DFT results

| Crystal | Case | Functional | Remark | Result |
|---|---|---|---|---|
| wurtzite ZnO | (0001) film at +2% biaxial strain, single domain | r2SCAN+rVV10 | not checked against measurements | C11 206 GPa; C12 124 GPa; C13 110 GPa; C33 181 GPa; C44 41 GPa |
| Σ11 (995)/(-3 -3 13)[1-10] asymmetric tilt grain boundary in fcc Rh | - | r2SCAN | a lower structure may exist; may depend on the cell's size | minimum Rh–Rh separation 2.37 Å |